Computed values

PET-OMat-S (machine-learned potential) run on Zr2Ti2Si3Ge (Pm), +1.2% biaxial strain in the (100) plane finished: energy difference ΔE with respect to the unstrained lattice = 3.543 meV per atom, avg. in-plane stress (+ = tension) = 2.838 GPa
PET-OMat-S+D3(BJ) (machine-learned potential) run on In5GaP6 (P-4m2, no. 115), +1% uniaxial deformation along [001] finished: energy difference ΔE with respect to the unstrained lattice = 0.441 meV per atom, tension-positive uniaxial stress = 0.595 GPa
DFT (PBE) run on rock-salt YbSe (Fm-3m), +3% biaxial strain in the (001) plane, other dimensions held finished: energy difference ΔE with respect to the unstrained lattice = 18.57 meV per atom, avg. in-plane stress (+ = tension) = 3.566 GPa
PET-OMAD-S+D3(BJ) (machine-learned potential) run on BaB2ZrO6 (R-3, no. 148), -3% (0001) biaxial strain finished: energy difference ΔE with respect to the unstrained lattice = 13.25 meV per atom, avg. in-plane stress (+ = tension) = -5.301 GPa
CHGNet 0.3.0 (machine-learned potential) run on NbW2Si6 (Fmmm, no. 69), -2% uniaxial deformation along [001] finished: energy difference ΔE with respect to the unstrained lattice = 1.934 meV per atom, tension-positive uniaxial stress = -2.150 GPa
MACE-MPA-0 (machine-learned potential) run on θ-CuGa2, -1.5% (001) biaxial strain finished: energy difference ΔE with respect to the unstrained lattice = 2.400 meV per atom, avg. in-plane stress (+ = tension) = -1.673 GPa
PET-MAD-S 1.6 (machine-learned potential) run on Ti3Se5S, free-standing 2D crystal, +0.5% equibiaxial in-plane strain finished: energy difference ΔE with respect to the unstrained lattice = 0.475 meV per atom, mean in-plane 2D stress (positive = tensile) = 0.419 N/m
SevenNet-0 (machine-learned potential) run on Ag6GaBi (Pmm2, no. 25), -0.75% (001) biaxial strain finished: energy difference ΔE with respect to the unstrained lattice = 0.362 meV per atom, avg. in-plane stress (+ = tension) = -0.400 GPa
SevenNet-0 (machine-learned potential) run on Ag2CuSn (Pm, no. 6), +2.4% (001) biaxial strain finished: energy difference ΔE with respect to the unstrained lattice = 3.888 meV per atom, avg. in-plane stress (+ = tension) = 1.492 GPa
DFT (PBEsol) run on YInF6 (P4/mmm), -0.75% biaxial strain in the (110) plane finished: energy difference ΔE with respect to the unstrained lattice = 0.899 meV per atom, avg. in-plane stress (+ = tension) = -1.014 GPa
PET-OMat-S (machine-learned potential) run on Ti5Sn3 (P63/mcm, no. 193), -2.4% (0001) biaxial strain finished: energy difference ΔE with respect to the unstrained lattice = 19.16 meV per atom, avg. in-plane stress (+ = tension) = -6.966 GPa
RPBE run on ordered PbS0.5Se0.5 (R-3m, no. 166), +4.5% shear, axes [1-100] and [0001] finished: energy difference ΔE with respect to the unstrained lattice = 7.612 meV per atom, τ = 1.839 GPa
r2SCAN meta-GGA run on zinc-blende AlN, -1.6% (001) biaxial strain finished: energy difference ΔE with respect to the unstrained lattice = 5.231 meV per atom, avg. in-plane stress (+ = tension) = -5.145 GPa
GFN1-xTB (tight binding) run on ordered Ga0.75Al0.25N (Amm2, no. 38), uniaxial ε_[010] = +2%, ε_⊥ = 0 finished: energy difference ΔE with respect to the unstrained lattice = 2.781 meV per atom, tension-positive uniaxial stress = 3.377 GPa
CHGNet 0.3.0+D3(BJ) (machine-learned potential) run on CrF2 (P21/c, no. 14), (100) in-plane biaxial strain of +2.4%, no out-of-plane cell relaxation finished: energy difference ΔE with respect to the unstrained lattice = 3.606 meV per atom, avg. in-plane stress (+ = tension) = 1.981 GPa
PET-OMAD-S (machine-learned potential) run on ordered W0.25Mo0.75N (C2/m, no. 12), +0.75% (001) biaxial strain finished: energy difference ΔE with respect to the unstrained lattice = 2.424 meV per atom, avg. in-plane stress (+ = tension) = 5.156 GPa
MACE-MPA-0 (machine-learned potential) run on Nb3V3Sn2 (R32), +1.6% biaxial strain in the (0001) plane, other dimensions held finished: energy difference ΔE with respect to the unstrained lattice = 7.879 meV per atom, avg. in-plane stress (+ = tension) = 4.324 GPa
PET-OMat-S+D3(BJ) (machine-learned potential) run on thortveitite (Sc2Si2O7), -1% (001) biaxial strain finished: energy difference ΔE with respect to the unstrained lattice = 1.651 meV per atom, avg. in-plane stress (+ = tension) = -2.298 GPa
SevenNet-l3i5 (machine-learned potential) run on Ta3AlC2 (P63/mmc), -2.25% uniaxial strain along [0001] finished: energy difference ΔE with respect to the unstrained lattice = 3.915 meV per atom, tension-positive uniaxial stress = -4.071 GPa
MACE-MPA-0 (machine-learned potential) run on CsCrP2Se7 (C2, no. 5), +1% uniaxial deformation along [100] finished: energy difference ΔE with respect to the unstrained lattice = 0.346 meV per atom, tension-positive uniaxial stress = 0.355 GPa
DFT (PBE) run on MoW3S2Se6, free-standing 2D crystal, +3% equibiaxial in-plane strain finished: energy difference ΔE with respect to the unstrained lattice = 23.77 meV per atom, mean in-plane 2D stress (positive = tensile) = 3.915 N/m
DFT (PBEsol) run on Ti2Ru4IrAl3 (P4mm), -2.4% biaxial strain in the (001) plane, other dimensions held (remark: doubtful) finished: energy difference ΔE with respect to the unstrained lattice = 29.36 meV per atom
PET-OMat-S (machine-learned potential) run on Ga6AlAs6Sb (Cm, no. 8), +1.6% (001) biaxial strain finished: energy difference ΔE with respect to the unstrained lattice = 4.370 meV per atom, avg. in-plane stress (+ = tension) = 1.724 GPa
PET-OMat-S+D3(BJ) (machine-learned potential) run on gamma-In2S3 (P-3m1, no. 164), -1% (0001) biaxial strain finished: energy difference ΔE with respect to the unstrained lattice = 1.944 meV per atom, avg. in-plane stress (+ = tension) = -1.423 GPa
PET-OMat-S (machine-learned potential) run on Ge2Sb2Se2Te3 (Cm, no. 8), +0.5% uniaxial deformation along [100] finished: energy difference ΔE with respect to the unstrained lattice = 0.081 meV per atom, tension-positive uniaxial stress = 0.179 GPa
DFT (PBEsol) run on monoclinic ZrO2, +1.5% (001) biaxial strain finished: energy difference ΔE with respect to the unstrained lattice = 6.218 meV per atom, avg. in-plane stress (+ = tension) = 5.713 GPa
r2SCAN meta-GGA run on BaSrHf2O6 (P4/mmm, no. 123), uniaxial ε_[001] = +1%, ε_⊥ = 0 finished: energy difference ΔE with respect to the unstrained lattice = 1.381 meV per atom, tension-positive uniaxial stress = 3.419 GPa
DFT (PBEsol) run on ordered In0.5Ga0.5N (R3m, no. 160), -0.5% uniaxial deformation along [0001] finished: energy difference ΔE with respect to the unstrained lattice = 0.312 meV per atom, tension-positive uniaxial stress = -1.391 GPa
PET-MAD-S 1.6 (machine-learned potential) run on ZnSiN2 (P3m1, no. 156), +0.75% shear, axes [11-20] and [1-100] finished: energy difference ΔE with respect to the unstrained lattice = 0.186 meV per atom, τ = 0.789 GPa
MACE-MPA-0+D3(BJ) (machine-learned potential) run on CsBaI3 (Pnma), -1.5% uniaxial strain along [001] finished: energy difference ΔE with respect to the unstrained lattice = 0.327 meV per atom, tension-positive uniaxial stress = -0.149 GPa
SevenNet-l3i5 (machine-learned potential) run on Pb2TiSnO6 (I4mm, no. 107), -2% uniaxial deformation along [100] finished: energy difference ΔE with respect to the unstrained lattice = 3.292 meV per atom, tension-positive uniaxial stress = -3.898 GPa
PET-OMat-S (machine-learned potential) run on diamond (C), -1% (001) biaxial strain finished: energy difference ΔE with respect to the unstrained lattice = 4.169 meV per atom, avg. in-plane stress (+ = tension) = -11.66 GPa